Computed values

crystal & symmetry & system & functional & remark & result \\
\hline
WReO6 & - & sheet & GGA-PBEsol & doubtful & density of states within about 0.2 eV of the Fermi level 0.270 states/eV per atom \\
CrMoN2 & P-3m1 & +2% biaxial strain in the (0001) plane & revTPSS & - & density of states within about 0.2 eV of the Fermi level 0.677 states/eV per atom; mean Fermi velocity 4.236 10⁵ m/s \\
PtCu5 & Cmmm & - & LDA & - & density of states within about 0.2 eV of the Fermi level 0.312 states/eV per atom \\
TaNbCSi & R3m & - & GGA-PBE & - & density of states within about 0.2 eV of the Fermi level 0.683 states/eV per atom \\
PtNi3SiGe3 & Pm & uniaxial strain ε = -0.8% along [001] & GGA-PBE & - & density of states within about 0.2 eV of the Fermi level 0.326 states/eV per atom; energy relative to the unstrained cell 0.381 meV/atom; uniaxial stress, positive in tension -1.036 GPa \\
Ta3NbC4 & Pmmm & uniaxial strain ε = +1.5% along [001] & LDA & doubtful: the k-mesh, or the interpolation on it, may be too coarse & density of states within about 0.2 eV of the Fermi level 0.322 states/eV per atom \\
PbSiGe2 & P-4m2 & with the lattice vectors of SnSiGe2 & GGA-PBEsol & doubtful & density of states within about 0.2 eV of the Fermi level 0.079 states/eV per atom \\
CaCdPb & P-62m & with the lattice vectors of CaCdSn & PBE+D3(BJ) & - & density of states within about 0.2 eV of the Fermi level 0.176 states/eV per atom \\
CdSbTe3 & C2/m & - & revPBE+D3(BJ) & doubtful & density of states within about 0.2 eV of the Fermi level 0.127 states/eV per atom \\
Li2F & P-3m1 & - & GGA-PBEsol & - & density of states within about 0.2 eV of the Fermi level 0.135 states/eV per atom \\
NbAg & P4/nmm & biaxial ε∥ = -0.5%, (001) plane & MS2 & - & density of states within about 0.2 eV of the Fermi level 0.777 states/eV per atom; mean Fermi velocity 4.101 10⁵ m/s \\
D022 VAl3 & I4/mmm & - & PBEsol+SOC & - & density of states within about 0.2 eV of the Fermi level 0.205 states/eV per atom; mean Fermi velocity 2.142 10⁵ m/s \\
Sn2Se3Te & P3m1 & with the lattice vectors of Mo2Se3Te & optB88-vdW & - & density of states within about 0.2 eV of the Fermi level 0.567 states/eV per atom \\
Hf2ZrWN4 & P3m1 & at 5 GPa & RPBE & - & density of states within about 0.2 eV of the Fermi level 0.378 states/eV per atom \\
YTiO3 & Pm-3m & - & GGA-PBEsol & - & density of states within about 0.2 eV of the Fermi level 0.365 states/eV per atom \\
RuNbO4 & Cmmm & - & GGA-PBEsol & - & density of states within about 0.2 eV of the Fermi level 0.691 states/eV per atom \\
WAsI & P-6m2 & - & LDA (VWN) & - & density of states within about 0.2 eV of the Fermi level 0.847 states/eV per atom \\
Cs2AgPBr6 & P4/mmm & - & GGA-PBEsol & - & density of states within about 0.2 eV of the Fermi level 0.144 states/eV per atom \\
VFeO3 & R3 & - & GGA-PBEsol & - & density of states within about 0.2 eV of the Fermi level 0.969 states/eV per atom; largest spin moment on one atom 3.494 μB \\
NbTaGe2 & P4/mmm & - & GGA-PBEsol & - & density of states within about 0.2 eV of the Fermi level 0.705 states/eV per atom; mean Fermi velocity 4.938 10⁵ m/s \\
AgIn2 & R3m & at 0.5 gigapascals & GGA-PBE & - & density of states within about 0.2 eV of the Fermi level 0.394 states/eV per atom \\
Pd3Cu3Sn2 & R-3m & - & r²SCAN & - & density of states within about 0.2 eV of the Fermi level 0.320 states/eV per atom \\
Fe2PtPd5 & P4/mmm & - & GGA-PBEsol & doubtful & density of states within about 0.2 eV of the Fermi level 0.973 states/eV per atom \\
CdNi2Si & P6_3/mmc & - & vdW-DF-cx & - & density of states within about 0.2 eV of the Fermi level 0.485 states/eV per atom \\